Rh3IrPt2 [#123], recoil-free γ-ray resonance absorption by iridium-193; r2SCAN; quadrupolar splitting for Ir -0.19 mm/s; V_zz(Ir) -1.25 ×10²¹ V/m²; electric field gradient asymmetry η at the iridium nucleus 0.00
BaSrCu2S2F2 [P4mm]; GW (G0W0@r2SCAN); calculated energy band gap 3.18 eV
lead aluminate (PbAl2O4) [#40]; r2SCAN; rms vibrational amplitude of lead along a single axis at T = 298 K 0.097 Å; rms vibrational amplitude of aluminum along a single axis at T = 298 K 0.076 Å; rms vibrational amplitude of oxygen along a single axis at T = 298 K 0.101 Å
YCoZn2 [Cmcm]; r2SCAN with spin–orbit coupling; magnetic anisotropy constant K 0.0048 MJ/m³; magneto-crystalline anisotropy energy E_MCA 0.0021 meV per magnetic atom
CdIrBr6 [#12]; r2SCAN+rVV10; magnitude of the Ir spin magnetic moment with spin-orbit coupling 0.33 μB
Y2Ni3IrGa4 [#115], recoil-free γ-ray resonance absorption by iridium-193; r2SCAN; quadrupolar splitting for Ir 0.99 mm/s; V_zz(Ir) 6.43 ×10²¹ V/m²; electric field gradient asymmetry η at the iridium nucleus 0.00
RbMnUTe3 [#11]; r2SCAN+rVV10; VBM-referenced center of mass of the occupied U 5f partial DOS -0.72 eV; 5s orbital population per Te atom (occupied states) 1.7; VBM-referenced center of mass of the occupied Te 5s partial DOS -11.55 eV; 5p orbital population per Te atom (occupied states) 4.7; VBM-referenced center of mass of the occupied Te 5p partial DOS -3.11 eV
LuBi3O6 [#148], lutetium self-interstitial, under the most favorable growth conditions for the defect; r2SCAN with HSE06 band edges (remark: further charges may be stable); formation energy at the VBM for charge state +2 -0.59 eV
Mo2CrGe [#131]; r2SCAN with spin–orbit coupling; magnetic anisotropy constant K -0.22 MJ/m³; magneto-crystalline anisotropy energy E_MCA -0.079 meV per magnetic atom
ordered Cd0.75Zn0.25O [#31], cadmium self-interstitial, under the most favorable growth conditions for the defect; r2SCAN with HSE06 band edges (remark: further charges may be stable); formation energy (E_F = E_g/2) -0.75 eV
alpha-cristobalite germanium dioxide, substitutional aluminum impurity at the germanium site, under the most favorable growth conditions for the defect; r2SCAN with HSE06 band edges (remark: further charges may be stable); formation energy at the VBM for charge state 0 2.18 eV; formation energy at the VBM for charge state -1 4.55 eV
brannerite-type CdV2O6 [C2/m], Mo on V's site; r2SCAN with HSE06 band edges (remark: further charges may be stable); trap depth E_c − E_t (0/+1) 0.69 eV
57R-silicon carbide; r2SCAN (remark: signs depend on the cell's orientation); electronic term of the EO tensor element r13 0.55 pm/V; electronic term of the EO tensor element r51 0.53 pm/V
RaPbSi2O6 [#63], 300 K; r2SCAN; lattice thermal conductivity 1.8 W/(m K); k_L (no isotope scattering) 1.8 W/(m K); phonon thermal conductivity for a grain size of 100 nm 1.5 W/(m K); lattice thermal diffusivity α_L 0.98 mm²/s; mode-heat-capacity-weighted average anharmonic linewidth as a percentage of frequency 4.6
Sc3IrIn3Si2 [#189]; r2SCAN; magnitude of the Ir quadrupole coupling constant 101 MHz; frequency of the uppermost Ir NQR line 50.3 MHz
Mn5Rh [#65]; r2SCAN with spin–orbit coupling; magnetic anisotropy constant K 0.29 MJ/m³; magneto-crystalline anisotropy energy E_MCA 0.031 meV per magnetic atom; magnetocrystalline anisotropy field μ₀H_A 1.6 T; magnetic hardness parameter κ 1.35; theoretical (BH)_max 40 kJ/m³
Ba12IrAg6 [R-3]; r2SCAN; V_zz(Ir) -6.51 ×10²¹ V/m²; electric field gradient asymmetry η at the iridium nucleus 0.00; magnitude of the Ir quadrupole coupling constant 129 MHz; frequency of the uppermost Ir NQR line 64.3 MHz
CaAu3 [#194]; r2SCAN; V_zz(Au) 11.5 ×10²¹ V/m²; electric field gradient asymmetry η at the gold nucleus 0.49
Co3Ga2Al [#123]; r2SCAN with spin–orbit coupling; magnetic anisotropy constant K -0.072 MJ/m³; magneto-crystalline anisotropy energy E_MCA -0.010 meV per magnetic atom
NaEuCu2F8 [I422]; r2SCAN; rms thermal displacement of F atoms parallel to c at 298 K 0.123 Å; rms vibrational amplitude of fluorine in a direction perpendicular to c at 298 K 0.116 Å
CsHgZnCl5 [#15]; r2SCAN+rVV10; magnitude of the Hg quadrupole coupling constant 227 MHz; frequency of the uppermost Hg NQR line 121 MHz
thallium bismuth telluride (TlBiTe2) [#166], tellurium vacancy; DD-RSH-CAM (remark: further charges may be stable); trap level E_t − E_v (0/+2) 0.39 eV; trap depth E_c − E_t (0/+2) 0.10 eV; trap level E_t − E_v (−2/0) 0.45 eV; trap depth E_c − E_t (−2/0) 0.04 eV
NbCoPt2 [Pmmn]; r2SCAN; V_zz(Pt) 4.48 ×10²¹ V/m²; electric field gradient asymmetry η at the platinum nucleus 0.63
Cs2PoF7 [C2/c]; r2SCAN; enthalpy of formation -2.52 eV atom⁻¹